alpha-Al$_2$O$_3$ (No. 167), Ta-on-Al substitution, charge -1, spin 3/2, about C3 symmetry, nucleus: Al with 6 O at 1.84 to 2.01 Å, 3.51 Å from the atom with the most spin, mean of 3 alike | HSE06 (remark: the isotropic part lacks core polarization) | principal ²⁷Al hyperfine coupling of smallest magnitude 7.57 MHz | aluminum-27 A-tensor principal value ranked second by magnitude 7.67 MHz | aluminum-27 A-tensor principal value with the largest magnitude 9.65 MHz
GaAlAs2 (P-4m2) with Zn on 3.12% of the Al sites (3.4×10²⁰ cm⁻³), ordered alloy, periodic array of neutral dopants, at the undoped r2SCAN lattice, no spin-orbit coupling | LAK on r2SCAN geometries (remark: the same calculation in HSE06 missed its lab check) | optical (conductivity) effective mass of holes in the c direction (undoped host, RBA, same carrier density) 0.482 m_0 | rigid-band in-plane (⊥ c) optical effective mass of the undoped host at the same hole density 0.484 m_0
Al$_2$O$_3$ on arsenic-terminated (001) In$_{0.5}$Ga$_{0.5}$As, Al atom (bonded to 4 O at 1.72 to 1.84 Å; bonded to the added O; 1.0 Å into the amorphous Al2O3 from the interface) at an As dangling bond (backed by one Al, one Ga and one In) with O in place of the As (charge 0; 0.7 Å into the In0.5Ga0.5As from the interface) in a stack | r2SCAN ΔSCF on HSE06 geometries (remark: atoms' shifts narrowly missed their lab check; one small model of the interface; the alloy is an ordered stand-in; the frozen core made Al's shifts 12% off in test molecules) | Al 2p core-level shift with respect to the mean binding energy in the interior of a-Al$_2$O$_3$ without the defect -1.03 eV
Hf at the coincidence-site interface formed by Ru(0001) and low (α) quartz SiO$_2$(0001) with O termination, solute replacing Ru, d = 0.7 Å from the interface plane, solute density 1/0.82 nm⁻², coincidence cell 13:4, twist 13.9°, ε(SiO$_2$) = -0.9%, -0.9% | r2SCAN (remark: not checked against measurements; an idealized interface, with no sites tried inside the SiO2) | impurity segregation energy with respect to the substitutional position in bulk Ru (negative = attractive) -3.19 eV
α-cristobalite SiO2(101) with 4.9 single silanols per nm², C atom (in C9H21O3Ti; bonded to 3 H and C; one of 6 alike) of the adsorbed product of the step O-SiMe3* + Ti(OiPr)4 → O-Ti(OiPr)3* + SiMe3(OiPr) (earlier: SiMe3(NMe2) binds at O-H and loses NMe2 as HNMe2), coverage 0.61 per nm² | HSE06 ΔSCF on r2SCAN+rVV10 geometries (remark: not checked against measurements; the product may have lower forms) | core-level C 1s binding-energy shift (relative to C bonded to 3 H and C in gaseous Ti(OiPr)4) 0.09 eV
A-La$_2$O$_3$, C-on-O substitution, total spin moment of 1 μB in the +3 charge state and 2 μB in the +2 charge state, with a metastable structure in the +3 charge state | r2SCAN + one-dimensional multiphonon theory with HSE06 coupling (remark: one charge is never the lowest (negative U); the host also self-traps holes; from an extrapolated curve; such values missed their lab check badly, and real capture can be far faster) | direct MPE hole capture cross section at 300 K (initial charge +2) 7.3e-19 cm²
non-crystalline In–Ga–Zn oxide with [In]:[Ga]:[Zn] = 3:1:1, O atom (bonded to 1 In and 2 Ga; to 2 In and 2 Ga without the defect; 3.60 Å from the defect) at an O vacancy holding one H (charge +1; as H on metal; the missing O was bonded to 2 In and 2 Zn; nearest metals Zn at 1.7 Å, Zn at 1.8 Å, In at 2.5 Å, In at 2.7 Å and Zn at 3.6 Å) | HSE06 on r2SCAN geometries (remark: such values missed their lab check; a learned potential made the glass) | nuclear quadrupole coupling constant C_Q of ¹⁷O 5.17 MHz
COOH_ad on the molybdenum (321) facet already bearing Cp ligands at a surface density of 2.4 nm⁻², lateral cell area: 1.67 nm² | RPBE//rev-vdW-DF2 (remark: the same calculation in rev-vdW-DF2 missed its lab check on clean surfaces; the layer has a lower arrangement that the search missed; the clean surface's cell may differ in width) | weakening of adsorption relative to the clean surface (positive if weaker) 0.62 eV